{"formula": "orthorhombic Zr3CuN (001) surface", "sg": "Cmcm, #63", "xc": "r2SCAN meta-GGA", "surface energy [J/m2]": 2.1}
{"formula": "orthorhombic Mn23B2C4 (001) surface", "sg": "Imm2, #44", "xc": "r2SCAN meta-GGA", "surface energy [J/m2]": 1.9}
{"formula": "triclinic FeGeSi30 (113) surface", "sg": "P1, #1", "case": "ISPIN = 1", "xc": "r2SCAN meta-GGA", "remark": "may be polar", "surface energy [J/m2]": 1.6}
{"formula": "HfNiAl", "sg": "Imma", "case": "(112) surface, no spin", "xc": "r2SCAN meta-GGA", "surface energy [J/m2]": 2.2}
{"formula": "hexagonal BaScGa (20-21) surface", "sg": "P-62m, #189", "xc": "DFT (PBEsol)", "surface energy [J/m2]": 0.7}
{"formula": "hexagonal Zr3Os3SiP2 (21-31) surface", "sg": "P-62m, #189", "xc": "DFT (PBEsol)", "surface energy [J/m2]": 2.4}
{"formula": "cubic SrCu7O12 (110) surface", "sg": "Im-3, #204", "xc": "r2SCAN meta-GGA", "surface energy [J/m2]": 1.0}
{"formula": "monoclinic Li2Ti9N12 (001) surface", "sg": "C2/m, #12", "xc": "DFT (PBEsol)", "surface energy [J/m2]": 0.6}
{"formula": "Hf7Al2C5", "sg": "R-3m", "case": "(10-11) surface", "xc": "r2SCAN meta-GGA", "surface energy [J/m2]": 2.3}
{"formula": "trigonal Sr4Mg2Sb2S3 (01-12) surface", "sg": "P-3m1, #164", "xc": "r²SCAN+rVV10", "surface energy [J/m2]": 0.7}
{"formula": "hexagonal NaTa2N3 (0001) surface", "sg": "P6_3/mmc, #194", "xc": "r2SCAN meta-GGA", "remark": "may be polar", "surface energy [J/m2]": 1.2}
{"formula": "trigonal MgPa2O6 (0001) surface", "sg": "P-31m, #162", "xc": "r2SCAN meta-GGA", "remark": "may be polar", "surface energy [J/m2]": 0.8}
{"formula": "orthorhombic ScTi2N3 (010) surface", "sg": "Immm, #71", "xc": "r2SCAN meta-GGA", "surface energy [J/m2]": 1.4}
{"formula": "rhombohedral Li4Ca2Si2S3 (0001) surface", "sg": "R-3m, #166", "xc": "r2SCAN meta-GGA", "surface energy [J/m2]": 0.4}
{"formula": "rhombohedral Al3As5O12 (3-1-21) surface", "sg": "R3, #146", "xc": "r2SCAN meta-GGA", "surface energy [J/m2]": 0.3}
{"formula": "monoclinic Hg2ScIn3Sn2S12 (10-1) surface", "sg": "C2/m, #12", "xc": "r²SCAN+rVV10", "surface energy [J/m2]": 0.5}
{"formula": "triclinic PbLa7GaAl7O24 (112) surface", "sg": "P1, #1", "xc": "r2SCAN meta-GGA", "surface energy [J/m2]": 1.5}
{"formula": "tetragonal TiTe4 (210) surface", "sg": "P4/mcc, #124", "xc": "r²SCAN+rVV10", "surface energy [J/m2]": 0.4}
{"formula": "tetragonal Re5B2P (213) surface", "sg": "I4/mcm, #140", "xc": "r2SCAN meta-GGA", "surface energy [J/m2]": 2.3}
{"formula": "orthorhombic Ac2MgGeO6 (010) surface", "sg": "Cmc2_1, #36", "xc": "r2SCAN meta-GGA", "surface energy [J/m2]": 0.8}
{"formula": "trigonal ordered Mg0.125Zn0.875O (21-30) surface", "sg": "P3m1, #156", "xc": "r2SCAN meta-GGA", "surface energy [J/m2]": 1.2}
{"formula": "Li2CuO2", "sg": "Immm", "case": "(013) surface", "xc": "r²SCAN+U+rVV10", "surface energy [J/m2]": 1.0}
{"formula": "LiLaLuBiO6", "sg": "P21", "case": "(011) surface", "xc": "r2SCAN meta-GGA", "surface energy [J/m2]": 0.9}
{"formula": "cubic lead zirconium oxide (211) surface", "xc": "r2SCAN meta-GGA", "remark": "perhaps lowered by a distortion", "surface energy [J/m2]": 0.9}